Simulation summary

Calculations on the (010) surface of Hg3S2Se (space group Cc) (6.3 Å film) with Stillinger-Weber (force field) yield a surface energy σ of 0.60 J m⁻².
Calculations on Mg$_{3}$Se$_{2}$Te (space group Cm) with SevenNet-0 (machine-learned potential) yield a K$_{0}$ of 40 GPa.
With vdW-DF2, we obtain for a (1 0 0)-oriented surface of ordered Ta$_{0.5}$Nb$_{0.5}$W$_{0.5}$Mo$_{1.5}$ (space group P2$_{1}$/m) (13.5 Å thick layer) (remark: doubtful) a near-Fermi-level density of states (DOS, window half-width ≈ 0.2 eV) of 0.696 states/eV per atom.
Calculations on a substitutional gallium impurity at the indium site (5-fold site) in Ba$_{2}$Au$_{4}$In$_{3}$Sb (space group C222) (1/9 substitution) with HSE yield a near-Fermi-level density of states (DOS, window half-width ≈ 0.4 eV) of 0.441 states/eV per atom.
Calculations on TaMoC2 (space group P2) with HSE yield a near-Fermi-level density of states (DOS, window half-width ≈ 0.4 eV) of 0.480 states/eV per atom.
With PET-MAD-S 1.6 (machine-learned potential), we obtain for Cd$_{6}$S$_{5}$Te (space group C2) a K$_{0}$ of 56 GPa.
Calculations on ordered CsCuS$_{0.5}$Se$_{0.5}$ (space group Amm2) with GGA-PBEsol yield a K$_{0}$ of 17 GPa.
With r²SCAN, we obtain for RbNaCuP (space group P21/m) a theoretical widest DOS gap near the Fermi level E$_{F}$ of 1.042 eV and a theoretical E$_{gap}$ (HOMO-LUMO) of 1.042 eV.
With OFR2, we obtain for VSi2 (space group I4/mmm) a near-Fermi-level density of states (DOS, window half-width ≈ 0.4 eV) of 0.426 states/eV per atom.
Calculations on a (0 1 0)-oriented surface of ordered Hf$_{0.5}$ZrTi$_{0.5}$N (space group Amm2) (3.8 Å thick layer) with r²SCAN yield a vacuum work function of 3.48 eV.
When undoped LiNbO3 (R3c) is measured, the band gap is 4.19 eV (ultraviolet reflectivity). Calculations on a substitutional yttrium impurity at the niobium site in ilmenite-type lithium metaniobate (space group R$\bar{3}$) (1/8 substitution) with evGW0@r2SCAN yield a theoretical widest DOS gap near the Fermi level E$_{F}$ of 6.072 eV and a theoretical E$_{gap}$ (HOMO-LUMO) of 6.072 eV.
Calculations on a neutral molybdenum vacancy (site 1 of 5) in Nb$_{3}$Mo$_{5}$CN$_{7}$ (space group Pm) (calculated in a cell of 32 atoms) with optB88-vdW yield a near-Fermi-level density of states (DOS, window half-width ≈ 0.4 eV) of 0.402 states/eV per atom.
Calculations on ordered Hf$_{0.25}$Zr$_{4.75}$Ga$_{3}$O (space group Amm2) with GGA-PBEsol yield a near-Fermi-level density of states (DOS, window half-width ≈ 0.4 eV) of 0.618 states/eV per atom.
Calculations on a (1 0 0)-oriented surface of Co$_{2}$Pd$_{2}$Ni$_{3}$ (space group Imm2) (3.9 Å thick layer) with GGA-PBEsol yield a magnetization M of 1.01 Bohr magnetons per atom.
Calculations on a substitutional sulfur impurity at the nitrogen site (site 1 of 2) in Sc$_{2}$Hf$_{3}$NbN$_{6}$ (space group C2/m) (1/18 substitution) with r2SCAN+SOC yield a near-Fermi-level density of states (DOS, window half-width ≈ 0.4 eV) of 0.240 states/eV per atom.
With r²SCAN, we obtain for Zr$_{2}$TiZn$_{3}$ (space group P4/mmm) an E$_{form}$ of -0.29 eV/atom.